Q: What does HSE06 (relaxed in HSE06) give for hydrogen interstitial (H_i) in amorphous Sn-Zn oxide with Sn:Zn = 1:2 (Fermi level at the conduction band edge, relative to ½H₂) (remark: a learned potential made the glass; not checked against measurements; some of its traps are shallow in r2SCAN, and may ionise in a larger cell)?
A: The standard deviation over sites of the formation energy (charge -1) is 0.44 eV and the standard deviation over sites of the formation energy (charge -1, counting only the hydride at -1) is 0.40 eV.

Task: estimate the r²SCAN result for an O vacancy holding one H in amorphous Sn-Zn oxide (Sn:Zn = 1:1) (Fermi level at the conduction band minimum, against ½O2 and ½H2) (remark: a learned potential made the glass; not checked against measurements; some of its traps are shallow in r2SCAN, and may ionise in a larger cell).
Answer: standard deviation over sites of the formation energy (charge -1) 0.48 eV

Q: What does HSE06 (relaxed in HSE06) give for O-site vacancy in a low-density amorphous InGaZnO₄ model (5.24 g/cm³) (Fermi level at the conduction band edge, relative to ½O₂) (remark: a learned potential made the glass; not checked against measurements)?
A: The standard deviation over sites of the formation energy (charge +2) is 0.72 eV.

Task: estimate the DD-PBE0 result for interstitial H in amorphous In-Ge oxide (In:Ge = 5:1) (Fermi level at the conduction band minimum, against ½H2) (remark: a learned potential made the glass; not checked against measurements; some of its traps are shallow in r2SCAN, and may ionise in a larger cell).
Answer: standard deviation over sites of the formation energy (charge -1) 0.39 eV

Task: estimate the HSE result for hydrogen interstitial (H_i) in amorphous In-Zn oxide with In:Zn = 1:3 (Fermi level at the conduction band edge, relative to ½H₂) (remark: a learned potential made the glass; not checked against measurements).
Answer: standard deviation over sites of the formation energy (charge +1) 0.22 eV

Q: What does HSE give for substitutional Cl at the O site in a-InGaZnO with In:Ga:Zn = 1:4:1 (Fermi level at the conduction-band minimum, relative to ½Cl₂ and ½O₂) (remark: a learned potential made the glass; not checked against measurements)?
A: The standard deviation over sites of the formation energy (charge +1) is 0.49 eV.

Q: What does HSE06 (relaxed in HSE06) give for Cl_O in amorphous Ga-Zn oxide (Ga:Zn = 2:1) (Fermi level at the conduction-band minimum, relative to ½Cl₂ and ½O₂) (remark: a learned potential made the glass; not checked against measurements; some of its traps are shallow in r2SCAN, and may ionise in a larger cell)?
A: The standard deviation over sites of the formation energy (charge -1) is 0.47 eV.

Q: What does DD-PBE0 give for an O vacancy occupied by a single H atom in amorphous In-Ga-Sn-O (In:Ga:Sn = 1:1:1) (Fermi level at the conduction-band minimum, relative to ½O₂ and ½H₂) (remark: a learned potential made the glass; not checked against measurements; some of its traps are shallow in r2SCAN, and may ionise in a larger cell; at some sites another trap is over 1 eV lower)?
A: The standard deviation over sites of the formation energy (charge -1) is 0.55 eV.